DFT results

Q: What does r²SCAN give for monoclinic InMgLa₃ (space group C2/m)?
A: The La 5d projected DOS at the Fermi level (states/eV per La atom) is 0.85, the La 4f projected DOS at the Fermi level (states/eV per La atom) is 0.093, the In 5s projected DOS at the Fermi level (states/eV per In atom) is 0.027 and the In 5p projected DOS at the Fermi level (states/eV per In atom) is 0.40.

Task: estimate the r²SCAN shifted to the HSE06 gap result for Rb3TeO4F (space group P-43m).
Answer: static refractive index n(0) 1.56, electronic dielectric constant 2.42, refractive index n (λ = 589 nm) 1.57, Abbe number 44, energy at which direct absorption first reaches 1 per micrometre 5.15 eV and calculated absorption onset relative to the band gap 0.05 eV

Q: What does r²SCAN give for V7Ir6 (space group R-3m)?
A: The relative change in magnetic moment per unit volumetric strain, (dM/M)/(dV/V) is 2.88 and the K is 246 GPa.

Q: What does r²SCAN give for triclinic Ba₉Nb₂OCN₁₀ (space group P1̄)?
A: The Ba 5p orbital occupancy per atom is 5.9, the normalized first moment of the occupied Ba 5p projected density of states about the VBM is -12.16 eV, the Nb 4d orbital occupancy per atom is 3.5, the normalized first moment of the occupied Nb 4d projected density of states about the VBM is -2.15 eV, the C 2p orbital occupancy per atom is 2.0 and the normalized first moment of the occupied C 2p projected density of states about the VBM is -5.92 eV.

Q: What does r²SCAN give for cubic Be₅Fe (space group F4̄3m)?
A: The elastic constant C11 is 279 GPa, the elastic constant C12 is 51.2 GPa and the elastic constant C44 is 136 GPa.

Q: What does r²SCAN give for orthorhombic Pd₂CaSbH (space group Cmcm)?
A: The Pd 4d orbital occupancy per atom is 9.4, the occupied Pd 4d band centre relative to EF is -3.31 eV, the Sb 5s orbital occupancy per atom is 1.6, the occupied Sb 5s band centre relative to EF is -10.11 eV, the Sb 5p orbital occupancy per atom is 3.8 and the occupied Sb 5p band centre relative to EF is -3.61 eV.

Task: estimate the r²SCAN result for tetragonal InPd₂U₂ (space group P4/mbm).
Answer: In 5s orbital occupancy per atom 1.1, occupied In 5s band centre relative to EF -5.57 eV, In 5p orbital occupancy per atom 2.0 and occupied In 5p band centre relative to EF -2.15 eV

Task: estimate the r²SCAN result for SrAuZn3 (space group I4mm).
Answer: bare conduction-electron plasma energy Ep 5.79 eV, lowest principal unscreened plasma frequency 4.70 eV, ħω of the lowest plasmon 10.20 eV, plasmonic quality factor −ε1/ε2 at 633 nm 1.3, αs (opaque sample) 25 % and fraction of daylight transmitted by a 10-nm-thick film 30 %